{"formula": "rhombohedral CaI2", "sg": "R-3m, no. 166", "case": "neutral iodine monovacancy, 36-atom cell", "xc": "rVV10", "total spin magnetic moment of the cell [μB]": 1, "maximum atom-resolved spin moment [μB]": 0.086}